First-principles data

DFT-r2SCAN predicts that tetragonal Zr$_{2}$Ge (P4/nmm) has an ab-plane electron-phonon resistivity at 300 K of 35.48 μΩ-cm, a c-axis ρ$_{e}$-ph at 300 K of 58.09 μΩ-cm, a dimensionless electron–phonon coupling λ$_{el}$-ph of 0.507 and a conduction-electron mean free path at 300 K of 4.267 nm.
DFT-PBEsol predicts that tetragonal TaPt$_{2}$ (I4/mmm) has a density of electronic states g(E) within roughly 0.2 eV on either side of the Fermi level of 0.411 states/eV per atom, a ⟨v$_{F}$⟩ of 5.143 10⁵ m/s, a G$_{H}$ of 75.04 GPa, a Young's modulus (Voigt–Reuss–Hill average) of 206.5 GPa, a single-crystal elastic constant C11 of 322.6 GPa and a single-crystal elastic constant C12 of 299.4 GPa.
DFT-HSE06 gives tetragonal PtAl$_{4}$Ge (P4/mmm) a density of electronic states g(E) within roughly 0.2 eV on either side of the Fermi level of 0.163 states/eV per atom, a G$_{H}$ of 41.51 GPa, a Young's modulus (Voigt–Reuss–Hill average) of 110.1 GPa, a single-crystal elastic constant C11 of 155.1 GPa, a single-crystal elastic constant C12 of 91.70 GPa and a single-crystal elastic constant C13 of 88.11 GPa.
DFT-PBEsol gives tetragonal ordered GeAs$_{0.25}$P$_{0.75}$ (I4mm) (at 6 GPa) (remark: without LO-TO splitting) a highest Γ-point phonon frequency of 339 cm⁻¹.
HSEsol predicts that CuBC4N4 (P-43m) (-3% uniaxial strain along [001]) has a theoretical electronic band gap of 4.8 eV.
DFT (LDA) gives monoclinic YSc$_{2}$In$_{2}$N$_{5}$ (Cm) a theoretical electronic band gap of 1.1 eV.
GAM predicts that trigonal ordered MgS$_{0.5}$Te$_{0.5}$ (P3m1) has a V/N of 29 Å^3/atom.
SevenNet-l3i5 (machine-learned potential) predicts that ScLu3Zr2 (P-62m) has a single-crystal elastic constant C44 of 19.89 GPa, a Voigt-Reuss-Hill Poisson ratio ν$_{VRH}$ of 0.369, a polycrystalline longitudinal sound velocity of 3.345 km s⁻¹, a transverse sound velocity v$_{t}$ of the polycrystalline aggregate of 1.525 km s⁻¹ and a θ$_{D}$ from the mean sound velocity of 172.8 K.
LAK gives Cd2HgSSe2 (P3m1) a hole conductivity effective mass (directional harmonic mean) of 0.193 m_0.
MACE-MPA-0 (machine-learned potential) predicts that V3Nb3Pt2 (Pmm2) has a V/N of 16 Å^3/atom.
DFT-HSE06 predicts that monoclinic Rb$_{2}$ZrCl$_{2}$I$_{4}$ (C2/m) ((001) plane strained biaxially by +0.5%) (remark: without LO-TO splitting) has a highest Γ-point phonon frequency of 308 cm⁻¹.
BEEF-vdW gives cubic Co$_{3}$PtN (Pm$\bar{3}$m) a density of electronic states g(E) within roughly 0.2 eV on either side of the Fermi level of 1.063 states/eV per atom, a spin polarization P close to the Fermi level of -74.40 % and a largest local magnetic moment (spin contribution) of 1.606 μB.
PET-MAD-S 1.6+D3(BJ) (machine-learned potential) predicts that trigonal HgB$_{2}$C$_{8}$N$_{8}$ (P$\bar{3}$m1) ((0001) plane strained biaxially by -3%) has a V/N of 16 Å^3/atom.
DFT-r2SCAN predicts that monoclinic ordered Mg$_{0.25}$Cd$_{0.75}$S (C2/m) (remark: without LO-TO splitting) has a highest Γ-point phonon frequency of 286 cm⁻¹.
PET-MAD-S 1.6 (machine-learned potential) predicts that monoclinic MgPbHgSnTe$_{4}$ (P2/m) has a V/N of 31 Å^3/atom.
DFT-PBEsol predicts that cubic Cs$_{2}$NaAlF$_{6}$ (Fm$\bar{3}$m) (+2% biaxial strain parallel to (001), zero out-of-plane strain) has a min. optical phonon freq. at Γ (imag. as negative) of 74.90 cm⁻¹.
DFT-PBEsol gives TiGeO4 (F-43m) a V/N of 23 Å^3/atom.
AM05 gives rhombohedral B$_{7}$N$_{6}$As (R3m) a density of electronic states g(E) within roughly 0.4 eV on either side of the Fermi level of 0.061 states/eV per atom.
MEAM (force field) predicts that FePd (I41/amd) (-0.5% biaxial strain in the (001) plane) has a ΔE vs. the undeformed cell of 0.301 meV per atom and a mean in-plane normal stress in the tension-positive convention of -0.720 GPa.
DFT-PBEsol gives SnGe5N8 (Pm) an ε$_{s}$ of 12.
HSE06+BSE gives rock-salt BaO (Fm$\bar{3}$m) (uniaxial [001] strain of +2.4%, laterally clamped) an index of refraction n at a wavelength of 589 nm accounting for electron-hole attraction of 2.153. Measurements on unstrained BaO (Fm-3m) find a refractive index of 1.98 (at 589 nm, made by fusion).
DFT-PBEsol predicts that monoclinic ScAg$_{3}$As$_{2}$O$_{8}$ (C2/m) ([010] axis strained uniaxially by +3%) (remark: doubtful) has an average ε$_{∞}$ of 4.769 and a polarization-averaged long-wavelength refractive index of 2.184.
DFT-r2SCAN predicts that rhombohedral Al$_{6}$BAs$_{7}$ (R3m) has a length of lattice vector a of 3.936 Å, a lattice parameter c of 67.79 Å, a mass density of 3.818 g cm⁻³ and a ⟨d$_{NN}$⟩ of 2.374 Å.
DFT-r2SCAN gives hexagonal Na$_{3}$Ca$_{3}$P$_{2}$Sb (P$\bar{6}$2m) a mass density of 2.799 g cm⁻³, a ⟨d$_{NN}$⟩ of 2.969 Å, a length of lattice vector a of 7.573 Å, a lattice parameter c of 4.454 Å and an average distance from Ca to its 15 nearest neighbors of 3.495 Å.